## Na<sub>2</sub>LaGe<sub>4</sub> in Immm, (001) face
DFT-r2SCAN results
surface energy γ: 0.24 J/m2

## As<sub>3</sub>TeSe<sub>6</sub> in P2<sub>1</sub>/m, (102) face
r2SCAN+rVV10 results
remark: perhaps lowered by a distortion
surface energy γ: 0.29 J/m2

## ZrAu<sub>3</sub> in Pmmn, (011) face
r2SCAN+rVV10 results
surface energy γ: 1.56 J/m2

## TiCo<sub>5</sub> in Cmmm, (151) face
DFT-r2SCAN results
surface energy γ: 2.58 J/m2

## UFeGa in P-62m, (20-21) face
DFT-r2SCAN results
surface energy γ: 1.40 J/m2

## Cd2Ge2SbP3 in C2, (100) surface
r2SCAN+rVV10 results
surface energy γ: 0.78 J/m2

## A15 Nb3Pt in Pm-3n, (110) surface
DFT-PBEsol results
surface energy γ: 2.86 J/m2

## ScRhSb in Pnma, (210) face
DFT-r2SCAN results
remark: perhaps lowered by a distortion
surface energy γ: 1.07 J/m2

## CaPdSn in Pnma, (210) surface
DFT-r2SCAN results
surface energy γ: 0.88 J/m2

## V5Ge in Cmmm, (100) surface
DFT-r2SCAN results
surface energy γ: 2.55 J/m2

## Cu<sub>2</sub>MnTe<sub>2</sub> in F-43m, (110) face
DFT-r2SCAN results
surface energy γ: 0.40 J/m2

## Ni<sub>5</sub>Zn in Cmmm, (151) face
DFT-r2SCAN results
surface energy γ: 2.16 J/m2

## half-Heusler LiGaSn in F-43m, (210) face
r2SCAN+rVV10 results
surface energy γ: 0.95 J/m2

## SiF<sub>4</sub> in I-43m, (100) face
r2SCAN+rVV10 results
surface energy γ: 0.13 J/m2

## WC-type VN in P-6m2, (11-20) surface
DFT-r2SCAN results
surface energy γ: 3.60 J/m2

## BiAs in R3m, (11-20) surface
rev-vdW-DF2 results
surface energy γ: 0.67 J/m2

## PbSn in F-43m, (111) face
r2SCAN+rVV10 results
surface energy γ: 0.56 J/m2

## NbRh in P2/m, (11-2) face
DFT-r2SCAN results
surface energy γ: 2.31 J/m2

## K2Ti4O9 in C2/m, (100) surface
r2SCAN+rVV10 results
surface energy γ: 0.45 J/m2

## Li4TaNb3O12 in R3, (10-14) surface
r2SCAN+rVV10 results
surface energy γ: 1.12 J/m2

## LaAgF4 in P-6, (10-11) surface
DFT-r2SCAN results
surface energy γ: 0.65 J/m2

## TaNbTc2 in Fm-3m, (331) surface
DFT-r2SCAN results
surface energy γ: 3.27 J/m2

## SnW<sub>2</sub>O<sub>8</sub> in P2/c, (111) face
DFT-r2SCAN results
surface energy γ: 0.58 J/m2

## CuNb<sub>2</sub>CS<sub>2</sub> in P3m1, (0001) face
DFT-r2SCAN results
surface energy γ: 0.81 J/m2

## tetragonal SmNi₂Sn₂ (001) in P4/nmm, no. 129, treated as non-magnetic
DFT-r2SCAN results
surface energy γ: 1.29 J/m2

## MgC<sub>20</sub>N<sub>2</sub>F<sub>28</sub> in P-1, (012) face
r2SCAN+rVV10 results
surface energy γ: 0.12 J/m2

## CuMnVO<sub>4</sub> in Cmcm, (010) face
r2SCAN+U+rVV10 results
remark: may be polar
surface energy γ: 1.71 J/m2

## Pd<sub>3</sub>InGa<sub>2</sub> in P6/mmm, (0001) face
DFT-r2SCAN results
surface energy γ: 1.15 J/m2

## Sr<sub>3</sub>Pd<sub>7</sub>B<sub>2</sub> in R-3m, (01-15) face
DFT-r2SCAN results
remark: perhaps lowered by a distortion
surface energy γ: 1.01 J/m2

## Bi<sub>13</sub>O<sub>20</sub> in I23, (111) face
DFT-r2SCAN results
surface energy γ: 0.53 J/m2

## SiTe in R3m, (01-15) surface
DFT-r2SCAN results
surface energy γ: 0.22 J/m2

## BaLaTe4 in C2/m, (100) surface
DFT-r2SCAN results
surface energy γ: 0.29 J/m2